At the r²SCAN molecular dynamics level, one impact of a neutral 25 eV Ar atom on fluorinated monoclinic HfO2(-111), with 18.3 F per nm², after adding 3.1 HF per nm² (normal incidence, aimed 0.1 Å from the highest Hf atom, on a line passing 0.82 Å from an F 1.7 Å above the top and 0.10 Å from an Hf at the top, slab at 0 K, depths below the host's highest atom, negative above it) (remark: the total energy wasn't well conserved; one trajectory, not a mean) shows a total kinetic energy of the slab atoms after 53 fs of 11.13 eV, a total kinetic energy of the slab atoms after 64.9 fs of 10.53 eV, a total kinetic energy of the slab atoms after 76.9 fs of 9.92 eV, a total kinetic energy of the slab atoms after 88.9 fs of 8.30 eV, a total kinetic energy of the slab atoms after 129.1 fs of 8.64 eV and a total kinetic energy of the slab atoms after 290.1 fs of 8.27 eV.

According to ωB97X-D3(BJ), the transition state for conversion of HfCl3I and HI into HfCl2I2 and HCl by homogeneous vapor-phase protonolysis (reaction path with spin multiplicity 1) has a breaking hafnium–chlorine bond distance of 2.53 Å, a Hf–Cl Mayer BO (bond being broken) of 0.67, a breaking hydrogen–iodine bond distance of 1.83 Å, a H–I Mayer BO (bond being broken) of 0.54, a bond-forming Hf···I distance of 2.92 Å and a MBO of the forming Hf–I bond of 0.59.

According to r²SCAN+rVV10//rev-vdW-DF2, the reaction HfCp(NH)Cl3* → HfCpCl3* + NH* on Hf/N-terminated HfN(100) (remark: the same calculation in rev-vdW-DF2 missed its lab check) has an activation energy from the adsorbed reactant of 2.10 eV.

At the LAK on r²SCAN geometries level, an In atom (bonded to 6 O at 2.10 to 2.34 Å) in amorphous In-Zn-O with In:Zn = 5:1 (defect-free, melt-quenched sample 5) (remark: such values missed their lab check, which had only other elements; a learned potential made the glass) shows a ¹¹⁵In NQCC (C_Q) of -104 MHz.

At the rev-vdW-DF2//r²SCAN+rVV10 level, the ligand transfer F* + Sn(CH3)4 → CH3* + SnF(CH3)3, which hands CH3 to a top Si atom (originally bonded to 3 O and 1 F) on α-cristobalite SiO2(101) with an F coverage of 4.9 nm⁻² (simulation cell with a 1.63 nm² cross-section parallel to the surface) (remark: r2SCAN+rVV10 missed its lab check on barriers) shows an activation energy Ea, referenced to the adsorbed state of 1.72 eV, a relative energy of the transition state, with the separated reactants as zero of 1.38 eV, a reverse barrier height referenced to the adsorbed products of 1.65 eV and an overall activation barrier including product desorption (maximum energy increase from any state to a subsequent one) of 1.72 eV.

At the r2SCAN meta-GGA level, cubic rhodium aluminide in Pm-3m (under uniaxial tension along [111], all other stress components relaxed) (remark: not checked against measurements; in r2SCAN an instability sets in before the peak) shows an engineering strain at the peak of the tensile stress–strain curve of 22.5 %.

According to r2SCAN meta-GGA, decohesion at a (111) layer of selenium atoms substituting for silicon in cubic cobalt disilicide in Fm-3m (fluorite-type structure, 2.05 Se per nm² (1 per 4 primitive surface cells), charge-neutral cell, cleaved between atomic planes 1.53 Å apart, Si-terminated on both sides) has an unrelaxed separation energy at an opening displacement of 0.25 Å of 0.350 J m⁻², an unrelaxed separation energy at an opening displacement of 0.45 Å of 0.839 J m⁻², an unrelaxed separation energy at an opening displacement of 0.65 Å of 1.330 J m⁻², an unrelaxed separation energy at an opening displacement of 0.9 Å of 1.846 J m⁻², an unrelaxed separation energy at an opening displacement of 1.4 Å of 2.409 J m⁻² and an unrelaxed separation energy at an opening displacement of 2.2 Å of 2.627 J m⁻².

According to DFT (PBEsol), the band of the symmetric C-H stretch of CH3 bonded to Si (3 modes per cell) at the reacting site after the step N-H* + SiMe3(NMe2) → N-SiMe3* + HNMe2 on GaN(10-10) surface with each top-layer Ga capped by one NH2 and each top-layer N by one H (cell covering 1.0 square nanometres) (remark: not checked against measurements; another conformer than in r2SCAN+rVV10; the product may have lower forms; rough, from few k-points) has an in-plane IR intensity per cell (x + y) of 37 km/mol.

At the RPBE on rescaled rev-vdW-DF2 geometries level, Nb at one Ti site 0.2 Å deep in the TiN(100) slab (remark: the same calculation in rev-vdW-DF2 missed its lab check on pure metals; reference state: run without spin, though it may be magnetic) shows a solute segregation energy (zero at the corresponding site 4.2 Å deep, negative where this site is more stable) of -0.21 eV.

According to BEEF-vdW on rev-vdW-DF2 geometries, an ordered monolayer of the thiol C7H8S (R-SH → RS* + H*, R = benzyl, H* on a surface anion) on bare (0001) surface of α-Al2O3 (2.56 × 10¹⁴ molecules/cm², 1 per cell) (remark: not checked against measurements) has a grafting energy per molecule from the vapour onto the ungrafted surface (favourable when negative) of -1.82 eV.

According to rev-vdW-DF2//r²SCAN+rVV10, the reaction NH3 → NH2* + H* (dissociative adsorption) on bare Cu(110) facet (cell cross-section 1.08 nm² parallel to the surface) (remark: r2SCAN+rVV10 missed its lab check on barriers) has an Ea (relative to the adsorbed state) of 1.43 eV, a ΔE‡ measured from the infinitely separated reactants of 0.57 eV and an Ea,rev of 1.02 eV.

At the RPBE on rescaled r²SCAN geometries level, Ar bound to the Ti vacancy in orthorhombic titanium disilicide in Cmcm (remark: not checked against measurements; the lowest interstitial has a host atom off its site, which may take a high barrier to reach; the small cell strains the interstitial, raising its energy) shows a log10 of the vacancy concentration per host atom required to trap 50% of the Ar at 100 °C of -55.9, a log10 of the vacancy concentration per host atom required to trap 50% of the Ar at 400 °C of -30.9 and a log10 of the vacancy concentration per host atom required to trap 50% of the Ar at 800 °C of -19.3.

According to HSE06 on r²SCAN geometries, an O atom (bonded to 4 In; 2.61 Å from the defect) at an O vacancy with one H 3.3 Å away (charge -1; as H on metal; the missing O was bonded to 3 In; the metals nearest to the vacant site are In at 1.4 Å, In at 1.9 Å, In at 2.3 Å, In at 3.1 Å and In at 3.8 Å) in amorphous In2O3 (a-In2O3) (remark: such values missed their lab check; a learned potential made the glass; metals trap two of the electrons, and in HSE06 such forms are almost never as stable as charge +1; the sign means little, as η is near 1) has a ¹⁷O NMR quadrupolar coupling parameter C_Q of -2.22 MHz.

According to PBE0-D3(BJ) on r²SCAN+rVV10 geometries, the reaction Ti-O + NH3 → Ti-NH2 + H-O of one molecule with one Ti-O bond in amorphous SrTiO3 (at one 1.83 Å bond picked as typical, with the attacked Ti bonded to 5 O, and the leaving O to 2 Ti and 2 Sr at angles of 90°, 94° and 129° to the bond) (remark: barely checked against measurements; a learned potential made the glass; other bonds change too; probably about 0.2 eV too low, to judge by coupled cluster on molecules; the search is unsure in glasses with a metal; includes the molecule's move from another atom, where it may react more easily; the attacked bond doesn't fully break) has an energy barrier relative to the most stable pre-reaction complex at the bond of 1.13 eV.

At the LAK on r²SCAN geometries level, an O atom (bonded to 4 In; 3.24 Å from the defect) at interstitial H (charge -1; as H on metal; nearest metals Zn at 1.7 Å, In at 1.9 Å, Zn at 2.8 Å, Zn at 3.0 Å and Zn at 3.4 Å) in amorphous In-Zn oxide (In:Zn = 2:1) (remark: such values missed their lab check; a learned potential made the glass; usually not the lowest form at this charge; includes a lasting rearrangement of the glass) shows a ¹⁷O NMR quadrupolar coupling parameter C_Q of 1.75 MHz.

At the r²SCAN+rVV10 level, a free-standing (10-10) film of 4 cation layers cut from hexagonal (P-3m1) La2O3 (indexed on a 3.9 × 3.9 × 6.1 Å cell, 2×1 cell, with 2 HF taken up on each face per 48 Å² cell) (remark: not checked against measurements; the bare film is only metastable; sensitive to the arrangement of H) shows a shift in bulk-based ionization potential from the bare-slab value (averaged over both surfaces) of 0.44 eV.

According to r²SCAN+rVV10, the etch reaction InF3(s) + 2 Htfac(g) → InF(tfac)2(g) + 2 HF(g) (tfac = trifluoroacetylacetonate) of crystalline InF3 in R-3c has an overall energy of reaction per atom etched of 2.35 eV.

According to r²SCAN+rVV10, α-PbO2-structured TiO2 with 2 Ti replaced by Al and 2 O replaced by Cl in a cell of 8 formula units (lowest in energy of the arrangements tried, cell shape and volume relaxed) (remark: this method missed its lab check; the α-PbO2-type cell is partly reconstructed; these methods wrongly put other TiO2 phases below rutile; the α-PbO2-type cell's phonons weren't tested) has a relative energy (rutile = 0) of 17.1 meV per formula unit.

According to r²SCAN+rVV10 on rescaled r²SCAN geometries, an interstitial I atom in orthorhombic titanium monosilicide in Pnma (lowest-energy site, I referenced to gas-phase I2) (remark: not checked against measurements; the lowest interstitial has a host atom off its site, which may take a high barrier to reach; in the undisturbed crystal it would dissolve less, bind to vacancies much more strongly and perhaps move faster; the small cell strains the interstitial, raising its energy) has a dissolution energy neglecting zero-point vibrations of 8.06 eV and a dissolution energy with r2SCAN zero-point correction of 8.08 eV.

According to LAK ΔSCF on r²SCAN geometries, an O atom (neighbours Ga at 1.86 Å (which has 5 O), Ga at 1.88 Å (4 O), Zn at 2.03 Å (5 O); 3.64 Å from the defect) at interstitial H (charge -1; as H on metal; nearest metals Zn at 1.6 Å, Zn at 1.8 Å, Ga at 3.1 Å, Ga at 3.2 Å and Zn at 3.3 Å) in amorphous Ga-Zn-O with Ga:Zn = 1:1 (remark: not checked against measurements; a learned potential made the glass; usually not the lowest form at this charge; without the cell's charged background, about 0.2 eV higher per unit of positive charge) has an O 1s core-level binding energy shift relative to the O average in the defect-free film of -0.68 eV.

At the r2SCAN meta-GGA level, Ti diffusion along the coincidence interface of Cu(111) with bcc Ta(110) (14:10 coincidence cell, rotation angle 10.2°, Ta strained by 3.1% and -2.7%) (remark: this method missed its lab check; an idealized interface) shows an energy of substitutional Ti relative to the lowest-energy Ti configuration there of 0.00 eV and an energy of the Ti–vacancy complex on Cu sites above the most stable Ti configuration there of 0.46 eV.

According to HSE06 on r²SCAN geometries, a Ga atom (neighbours O at 1.82, 1.84 and 1.88 Å; H at 1.58 Å; nearest metal Zn at 2.90 Å; 1.58 Å from the defect) at an O vacancy with one H 4.1 Å away (charge -1; as H on metal; the missing O was bonded to 2 Ga and 1 Zn; the metals nearest to the vacant site are Zn at 1.3 Å, Ga at 1.4 Å, Ga at 2.5 Å, Ga at 3.3 Å and Ga at 3.7 Å) in amorphous Ga-Zn oxide (Ga:Zn = 2:1) (remark: such values missed their lab check; a learned potential made the glass; metals trap two of the electrons; includes a lasting rearrangement of the glass) has a ⁷¹Ga QCC (C_Q) of 10.8 MHz and an EFG asymmetry parameter η of 0.72.

At the r2SCAN meta-GGA level, Si3Ge in the P-4m2 structure with 2.08% substitution of Si by Be (7.5×10²⁰ cm⁻³) (ordered alloy, periodic neutral dopants, site beside 2 Si and 2 Ge, undoped r2SCAN lattice, site symmetry mm2, no SOC) (remark: the same calculation in HSE06 missed its lab check; another form is close in energy, and other methods may prefer it) shows a hole optical mass from rigid-band filling of the pure host to the same carrier concentration of 0.373 mₑ and a bare plasma frequency ωp of the pristine host under rigid-band p-type doping to the same carrier density of 2.36 eV.

At the RPBE ΔSCF on r²SCAN+rVV10 geometries level, a Cl atom (bonded to 3 Mo of the surface) of reacted SiH3Cl (split into SiH2 (on Mo), H (on Mo) and Cl (on Mo)) on bare (110)-oriented molybdenum surface (coverage 0.89 × 10¹⁴ cm⁻²) (remark: not checked against measurements; other products may be lower) shows a Cl 2p3/2 binding energy shift relative to Cl bonded to Si in gas-phase SiH3Cl (work function of the adsorbate-free surface added) of -2.37 eV.